cubic W (Im-3m), adsorbed atomic H on the (110) surface, unreconstructed vicinal (5 4 -1) face with terraces 11.6 Å across, ledges along [1-11] decorated with one H per 8.2 Å, each binding to 2 W of the edge row by r2SCAN+rVV10 on rescaled PBEsol geometries (remark: not checked against measurements) -> energy relative to the most stable terrace site -0.27 eV
amorphous In-Zn oxide (In:Zn = 2:1), O atom (neighbours In at 2.14 Å (which has 5 O), In at 2.19 Å (5 O), In at 2.31 Å (4 O), In at 2.54 Å (6 O); 2.1 Å from the defect) at an O vacancy (charge 0; the missing O was bonded to 3 In; nearest metals In at 1.9 Å, In at 2.0 Å, In at 2.5 Å, Zn at 3.0 Å and Zn at 3.1 Å) by HSE06 ΔSCF on r2SCAN geometries (remark: not checked against measurements; a learned potential made the glass) -> ΔBE(O 1s) relative to the O mean in the defect-free film 0.09 eV
bare Al(111), surface Al atom (bonded to 9 Al, and to W of the adsorbate; level with the adsorbate-free surface's top heavy atom) beside intact adsorbed WF6, coverage 0.91 per nm² by r2SCAN+rVV10 (remark: partly dissociated, with a bond stretched by over 18%; at best metastable, as a reacted form is lower) -> shortest Al-Al bond distance 2.73 Å, Al-Al bond length (max) 2.91 Å, length of the Al-W bond to the adsorbed species 2.75 Å
tetragonal rutile SnO2, point defect Os_{Sn}, charge +3, spin 1/2, about D2h symmetry by r2SCAN on HSE06 geometries -> net spin magnetization summed over all O sites 0.32 electrons, net spin magnetization summed over all Os sites 0.63 electrons, net spin magnetization summed over all Sn sites 0.06 electrons
amorphous Ga-Zn-O with Ga:Zn = 1:5, O atom (of a hydroxyl; neighbours Ga at 1.90 Å (which has 4 O), Zn at 2.08 Å (4 O), Zn at 2.26 Å (5 O); H at 1.012 Å; 1.01 Å from the defect) at interstitial H (charge +1; as a hydroxyl; nearest metals Ga at 2.4 Å, Zn at 2.4 Å, Zn at 2.5 Å, Ga at 2.6 Å and Zn at 2.7 Å), spectrum broadened by 1 eV, photon energies calibrated using the experimental ZnO peak by LAK with a full core hole on r2SCAN geometries (remark: such values missed their lab check; a learned potential made the glass) -> O K-edge absorption threshold (taken at a cross-section of 0.25 Mb) 534.07 eV, centroid energy of the O K-edge absorption spectrum between 528 and 548 eV 539.62 eV, O K-edge XANES peak energy (peak 1 of 2) 537.8 eV, energy of the 2nd of 2 maxima in the oxygen K-edge X-ray absorption spectrum 539.9 eV
CH3CH2OH* → CH3CHOH* + H* on Mo(110) precovered with 2.9 (CH3)3CN/nm², supercell area of 1.75 nm² by rev-vdW-DF2 -> d_TS(C-H), breaking bond 1.51 Å, magnitude of the imaginary vibrational wavenumber at the saddle point, slab kept rigid 1128 cm-1, net Bader charge of the adsorbate at the transition state -0.40 e, ZPE(TS) − ZPE(reactant state) -0.17 eV
orthorhombic Si2CN4 (Aea2), point defect Fe_{i}, μ_Fe = -0.31 eV referenced to elemental Fe by r2SCAN with HSE06 band edges (remark: a lower state may be missing; the host itself is unstable; the chemical potentials are unsure; not checked against measurements) -> E_f(q = +2, E_F = E_VBM) -1.73 eV, E_f(q = +1, E_F = E_VBM) 0.15 eV, E_f(q = 0, E_F = E_VBM) 3.19 eV, E_f(q = -1, E_F = E_VBM) 6.81 eV, E_f(q = -2, E_F = E_VBM) 11.27 eV, E_form (E_F at midgap) 3.04 eV
CH3O adsorbed on Ir(211) precovered with 1.6 hfac per nm², 1.82 nm² cell, hfac: hexafluoroacetylacetonate by optB88-vdW//rev-vdW-DF2 (remark: the same calculation in rev-vdW-DF2 missed its lab check on clean surfaces) -> E_f [CH4(g)/H2O(g)/H2(g) reference] 0.03 eV
HfZrO4 (Pc), nearest-neighbor Al_{Zr}–C_{O} pair, polar orthorhombic phase, Hf and Zr in alternate (001) planes, charge 0, spin 1/2, on the O site with 1 Hf and 2 Zr at a mean 2.11 Å, about C1 symmetry, nucleus: Zr with 7 O at 2.11 to 2.29 Å, 3.09 Å from the atom with the most spin by HSE06 (remark: the isotropic part is numerically unsure by about 3 MHz; the isotropic part lacks core polarization) -> ⁹¹Zr principal hyperfine coupling constant of smallest magnitude -9.77 MHz, A(⁹¹Zr) principal value (middle in magnitude) -10.2 MHz, A(⁹¹Zr) principal value (largest in magnitude) -13.6 MHz
ferroelectric orthorhombic HfO2, nearest-neighbor Sr_{Hf}–Sr_{Hf} pair, charge 0, spin 1, about C1 symmetry, nucleus: Sr with 8 O at 2.31 to 3.09 Å, part of the defect, 3.35 Å from the atom with the most spin by DD-PBE0 on HSE06 geometries (remark: the electron may be partly the host's own) -> nuclear quadrupole coupling constant of ⁸⁷Sr -56.8 MHz, Voronoi atomic spin population ρ 0.000 electrons
clean InAs(001)-(2×4)β2, reaction H2O(g) → OH* + H* (dissociative adsorption; OH goes to the In atom and H to the As atom) at a threefold atom at the trench's edge and the dimer atom that it bears (bare In and bare As), 2.96 nm² supercell by rev-vdW-DF2//r2SCAN+rVV10 (remark: r2SCAN+rVV10 missed its lab check on barriers) -> E_a from the adsorbed state 1.31 eV, E_TS − E(separated reactants) 0.68 eV, E_a,rev 0.69 eV
substitutional Rh impurity at a lattice site 2.5 Å beneath the (110) surface of Cu by RPBE on rescaled rev-vdW-DF2 geometries (remark: the same calculation in rev-vdW-DF2 missed its lab check on pure metals) -> substitution energy of Rh for Cu relative to bulk Rh and bulk Cu 0.09 eV, segregation energy relative to the equivalent site 3.7 Å below the surface (negative if this site is favored) 0.17 eV